Q: What does r2SCAN+rVV10 give for the band of the rock of CH3 bonded to C (mixed with the C-C stretch of CH3 bonded to C; the 3rd highest in wavenumber of 3 such; 2 modes per cell) at the reacting site after the step O-SiMe3* + AlMe2(OiPr) → O-AlMe(OiPr)* + SiMe4 (earlier: SiMe3(NMe2) binds at O-H and loses NMe2 as HNMe2) on (101) surface of α-cristobalite SiO₂ with 4.9 Q³ silanols/nm² (simulation cell of 1.6 nm²) (remark: such values missed their lab check in r2SCAN+rVV10; the product may have lower forms)?
A: The harmonic freq. (intensity-weighted avg.) is 929 cm-1 and the harmonic frequency with H replaced by D is 713 cm-1.